We ran r2SCAN meta-GGA on an O atom (bonded to 3 Ga; 3.29 Å from the defect) at an O vacancy (charge +2; the missing O was bonded to 2 Ga; nearest metals Ga at 2.4 Å, Ga at 2.7 Å, Ga at 3.0 Å, Ga at 3.3 Å and Ga at 3.5 Å) in glassy Ga₂O₃ (remark: such values missed their lab check; a learned potential made the glass) and found that its oxygen-17 quadrupolar coupling C_Q is 5.79 MHz and its quadrupolar asymmetry is 0.26.
When gaseous CoCl (name: cobalt monochloride) is calculated with ωB97M-V//ωB97X-D3(BJ) (remark: not a one-electron transition, so may not be a spectrum's first strong band), the energy change of the cation on relaxation from the neutral geometry is -0.03 eV.
When the reaction ZrCl₃(OSiH₃)(g) + e⁻ → ZrCl₂(OSiH₃)(g) + Cl⁻(g) is calculated with ωB97M-V//ωB97X-D3(BJ) (remark: not checked against measurements), the thermochemical reaction threshold ΔE(0 K) is 1.38 eV.
When the Pt_Si–Cᵢ pair in silicon-I (charge -1, spin 1/2, about Cs symmetry, nucleus: Si with 1 C at 1.87 Å, 3 Si at 2.30 to 2.51 Å and 1 Pt at 2.40 Å, 1.87 Å from the atom with the most spin, mean of 2 alike) is calculated with r²SCAN on HSE06 geometries, the net unpaired spin inside the atomic Voronoi polyhedron is 0.004 electrons.
When the Si-terminated C49-TiSi₂(021) slab (cell edges a < c < b) with adsorbed TiI is calculated with rev-vdW-DF2, the net adsorbate charge (Bader partitioning of the electron density) is 0.65 e, the adsorption-induced work function shift Δφ for a surface area of 1.36 nm² per adsorbate is 0.19 eV and the largest harmonic frequency of the adsorbed species is 312 cm-1.
We ran optB88-vdW//r²SCAN+rVV10 on the reaction [C2H3O2]* + HfCl4 → Cl* + [C2H3O2]HfCl3* at a full inhibitor layer of acetic acid (bound by AcOH + OH* → C2H3O2* + H2O; 6.7 per nm²), less one molecule per cell, on a-HfO₂ (6.7 OH/nm²) (A = 1.19 nm² per cell) (remark: not checked against measurements; an unconfirmed saddle; one patch of a glass that a learned potential made) and found that its apparent activation energy relative to the separated reactants is -0.33 eV and its energy barrier with respect to the adsorbed state is 1.33 eV.
We ran PBEsol ΔSCF on r²SCAN+rVV10 geometries on a Cl atom (bonded to 3 Cu of the surface) of reacted MoOCl4 (split into Cl3MoO (on Cu) and Cl (on Cu)) on bare (111)-oriented copper surface (adsorbed at an areal density of 1.14/nm²) (remark: not checked against measurements; other products may be lower) and found that its Cl 2p3/2 core-electron binding energy shift (ΔCEBE) relative to Cl bound to Mo in an isolated MoOCl₄ molecule once the adsorbate-free substrate's work function is added is -2.58 eV.
We ran HISS on a near-interface Si dangling bond with three Si neighbours in HfO₂/SiO₂/Si(001) (0.6 Å into the Si from interface 4, the lower (001) face of Si against SiO2, total charge 0, reaction: Si• + H2O → Si-OH + H) (remark: one path at one site in one model; the released atom ends up bonded, not free; not checked against measurements) and found that its initial-state energy, EIS, with the lone neutral dangling bond and H₂O in the gas phase as the energy zero is 0.11 eV, its ETS − E(DB⁰) − E(H₂O, gas) is 1.47 eV and its FS energy referenced to the separated reactants, neutral dangling bond and gas-phase H₂O is 0.44 eV.
When rutile TiO2 with 1 Be for Ti and 1 W for Ti in 8 formula units (lowest arrangement found, stress-free, space group P1, the ideal rutile cell's axes a ≤ b) is calculated with DFT (PBEsol) (remark: the same calculation in PBEsol on the r2SCAN+rVV10 structure missed its lab check; the rutile cell is partly reconstructed), the optical relative permittivity parallel to a is 6.35, the high-frequency relative permittivity ε∞ in the b direction is 6.38 and the high-frequency dielectric constant along c is 6.78.
When P on O's site in InGaZnO4 [P2/m] (Ga and Zn ordered in rows, charge +2, spin 1/2, on the O site with 2 Ga and 2 Zn at a mean 2.03 Å, about C1 symmetry, nucleus: O with 1 Ga at 1.97 Å and 3 In at 2.18 to 2.38 Å, 2.73 Å from the atom with the most spin) is calculated with DD-PBE0 on HSE06 geometries (remark: this charge is never the stable one), the isotropic ¹⁷O hyperfine constant A_iso is -13.9 MHz, the anisotropic part b of the ¹⁷O hyperfine interaction (A∥ = a_iso + 2b) is -8.25 MHz, the ¹⁷O nuclear quadrupole coupling e²Qq/h is -1.79 MHz and the net unpaired spin inside the atomic Voronoi polyhedron is 0.048 electrons.
When S on Ge's site next to Sb on Ge's site in diamond-cubic Ge [Fd-3m] (at the measured lattice, charge +1, C3v symmetry, local vibrational mode: the only one, 2-fold degenerate) is calculated with RPBE, the harmonic mode frequency ω (64-site supercell, Brillouin zone sampled at one point) is 304 cm-1.
We ran PBEsol on HSE06 geometries on P_Si in β-silicon nitride (charge -2, spin 1/2, about C1 symmetry, nucleus: Si with 4 N at 1.73 to 1.74 Å, 5.55 Å from the atom with the most spin) (remark: this charge is never the stable one) and found that its net unpaired spin inside the atomic Voronoi polyhedron is 0.002 electrons.